Calculated properties

Task: estimate the harmonic transition-state theory on r2SCAN+rVV10//rev-vdW-DF2 result for the reaction cyclo[CCCHCHCH]* → CHCHCHCC* on Al-terminated θ-CuAl2(001) (remark: the same calculation in rev-vdW-DF2 missed its lab check on barriers).
Answer: log10(k_rev/s⁻¹) at 300 °C 4.0

Q: What does optB88-vdW//rev-vdW-DF2 give for the reaction SiH2OCH(CH2N(CH3)2)(CH3)* → SiHOCH(CH2N(CH3)2)(CH3)* + H* on Ni/Si-terminated NiSi(010) (axes b < a < c) (remark: the same calculation in rev-vdW-DF2 missed its lab check; further bonds break past the saddle)?
A: The ETS − EIS, with the adsorbed reactant as initial state is 0.29 eV.

Task: estimate the r2SCAN with semicore states result for the 24 Zn atoms in am-InGaZnO4 (quenched, defect-free, sample ID 2) (remark: such values missed their lab check; a learned potential made the glass).
Answer: ⁶⁷Zn C_Q magnitude averaged over all sites 24.4 MHz and average magnitude of C_Q(⁶⁷Zn) for the 21 Zn atoms bonded to 4 O 25.8 MHz

Q: What does HSE06 on r2SCAN geometries give for a Ga atom (bonded to 4 O at 1.79 to 1.90 Å) in a-InGaZnO (In:Ga:Zn = 5:1:6) (quenched, defect-free, sample ID 2) (remark: such values missed their lab check; a learned potential made the glass)?
A: The ⁷¹Ga NMR quadrupolar coupling parameter C_Q is 19.9 MHz.

Task: estimate the optB88-vdW//rev-vdW-DF2 result for the reaction SiHBr2* → SiBr2* + H* on Si-terminated TaSi2(10-12) (remark: the same calculation in rev-vdW-DF2 missed its lab check).
Answer: ETS − EIS, with the adsorbed reactant as initial state 0.20 eV

Task: estimate the PBEsol on rescaled r2SCAN geometries result for the point defect P_i in cubic Mo (Im-3m) (ground-state configuration, P adjacent to 6 Mo, P2 gas as the P reservoir) (remark: not checked against measurements).
Answer: E_sol (no ZPE) 2.66 eV and solution energy including r2SCAN zero-point energy 2.72 eV

Task: estimate the B2GP-PLYP-D3(BJ)//ωB97X-D3(BJ) result for gaseous TeCl(SH) (name: chloro(sulfanyl)tellurium) (remark: not checked against measurements).
Answer: ionization energy without geometry relaxation 8.74 eV, ionization energy (adiabatic) 8.53 eV, EA (vertical) 0.53 eV, electron affinity E(optimized neutral) − E(optimized anion) 2.01 eV and anion vertical electron detachment energy (VEDE) 3.40 eV

Q: What does r2SCAN+rVV10 give for a rearranged form of amorphous Ta2O5 with OH (A = 1.27 nm² per surface cell) (remark: one patch of a glass that a learned potential made)?
A: The E_HOMO of the slab's top half (vs. vacuum level) is -6.99 eV and the LUMO level of the upper half of the slab relative to vacuum is -3.06 eV.

Q: What does scalar-relativistic r2SCAN give for an isolated pair of neutral O and Cd atoms (lowest electronic state found, head-on collision, by centre-of-mass energy) (remark: not checked against measurements)?
A: The distance of closest approach r0 at E = 1 eV is 1.566 angstrom, the distance of closest approach r0 at E = 3 eV is 1.476 angstrom, the distance of closest approach r0 at E = 10 eV is 1.315 angstrom, the distance of closest approach r0 at E = 30 eV is 1.120 angstrom, the distance of closest approach r0 at E = 100 eV is 0.876 angstrom and the distance of closest approach r0 at E = 300 eV is 0.663 angstrom.

Q: What does r2SCAN+rVV10 give for the reaction RuO4 → RuO4* (in which the surface's Si-N bond parts) at a full inhibitor layer of methanesulfonic acid (bound by MeSO3H + NH2* → CH3SO3* + NH3; 3.4 per nm²), less one molecule per cell, on amorphous Si3N4 with surface densities of 4.3 NH2 and 4.3 NH per nm² (slab cell with a surface area of 1.16 nm²) (remark: not checked against measurements; a structure isn't fully relaxed; from a constrained structure, not a true saddle; its edge-sharing tetrahedra may be unusually reactive; one patch of a glass that a learned potential made; the slab has a lower form)?
A: The saddle-point energy relative to the isolated reactants is 2.90 eV, the barrier height measured from the adsorbed state is 3.61 eV and the transition-state energy difference between the inhibited and uninhibited surfaces (inhibited − uninhibited, each at its best site) is 2.50 eV.

Q: What does r2SCAN give for 4H-SiC (space group P6₃mc) with 0.781% of the Si atoms replaced by Te (3.8×10²⁰ cm⁻³) (periodic array of neutral dopants, site beside 4 C (hexagonal), at the undoped r2SCAN lattice, site symmetry 3m) (remark: not checked against measurements; another form is close in energy, and other methods may prefer it)?
A: The average distance from Te to its nearest neighbors is 2.135 angstrom, the length of the shortest bond to tellurium is 2.088 angstrom, the maximum nearest-neighbor (NN) distance d_max of Te is 2.276 angstrom, the Te off-center displacement is 0.37 angstrom, the mean undoped-host bond length at the substitution site is 1.888 angstrom and the average relative change in lattice parameter for an unconstrained cell is 0.141 %.

Task: estimate the r2SCAN+rVV10 result for cubic zinc-blende GaN with 4.17% of the cations substituted by Ca and 4.17% by Ti (cell and ions relaxed to zero stress, single Ga44Ca2Ti2N48 SQS cell).
Answer: effective number of nearest neighbors of N 3.9 and average bond length of N 1.950 angstrom